Calculated properties

compound & space group & system & theory & work function Φ [eV] \\
\hline
(100)-oriented VZr2Si2 surface & P4/mbm, #127 & 6.6 Å thick layer & r²SCAN & 3.6 \\
Cu2CeSi2 & - & (100) slab, film thickness ~8 Å & HSE12s & 3.9 \\